Formula; Symmetry; Case; Theory; Remark; Result
O8P2SnSr; C2/m; -; MACE-MPA-0 (machine-learned potential); without LO-TO splitting; highest Γ-point phonon frequency 1140 cm⁻¹
Cd2Hg2STe3; Pmm2; -; PET-OMAD-S (machine-learned potential); without LO-TO splitting; highest Γ-point phonon frequency 235 cm⁻¹
C3Ca3Se; Cmmm; -; hybrid DFT (HSE06); -; distance from selenium to the furthest atom in its first coordination sphere 2.987 Å
AgGaMg2Te4; I-42m; -; DFT (r2SCAN); -; directionally averaged hole effective mass (harmonic mean) 0.394 m_e
InN2Ti4Zn; P-6m2; ε = -3% along [1-100], all other strain components zero; DFT-PBEsol; -; "DOS near E_F (about ±0.2 eV) 0.465 states/eV per atom; strain energy 10.99 meV/atom; uniaxial stress (tension positive) -9.322 GPa"
Be2SnGeP4; I-4; -; hybrid DFT (HSE06); -; ΔE_f -0.31 eV/atom
ordered Pd2Ge0.5Si0.5; P4mm; -; DFT (r2SCAN); -; "density ρ 9.684 g/cm3; avg. NN distance r_NN 2.384 Å; a 3.778 Å; lattice constant c 6.324 Å; avg. 1NN shell distance (Pd site) 2.733 Å"
TeTi2; P63/mmc; -; DFT (r2SCAN); -; "density ρ 6.126 g/cm3; avg. NN distance r_NN 2.783 Å; a 3.419 Å; lattice constant c 11.96 Å; average distance from the Te site to its 6 nearest neighbors 2.783 Å"
HgIn4SeTe2; P2/m; under 1 GPa; HSEsol; -; calculated E_gap 0.00 eV
In6SSe2Te3; P1; -; PBEsol+D3; -; directionally averaged hole effective mass (harmonic mean) 0.233 m_e
OSc3Zn; P63/m; -; hybrid DFT (HSE06); doubtful: it includes the strain energy of another functional's geometry; ΔE_f -1.36 eV/atom
VNb2C2; Immm; -; hybrid DFT (HSE06); -; ΔE_f -0.64 eV/atom
ScPt2Cu; I4/mmm; -; AM05; doubtful: it includes the strain energy of another functional's geometry; ΔE_f -0.83 eV/atom
ordered Mg0.5Zn0.5O; Cmmm; +1.5% biaxial (001) strain at constant perpendicular cell length; DFT (r2SCAN); -; "strain energy 4.068 meV/atom; avg. in-plane stress (+ = tension) 3.599 GPa"
SeTe5Zn6; P3m1; -; DFT (r2SCAN); -; directionally averaged hole effective mass (harmonic mean) 0.283 m_e
BeMgTe3Zn; P3m1; -; DFT-PBEsol; -; "directionally averaged hole effective mass (harmonic mean) 0.285 m_e; Hill shear modulus 19.93 GPa; Hill-averaged Young's modulus 52.33 GPa; elastic modulus C11 75.68 GPa; elastic modulus C12 29.77 GPa"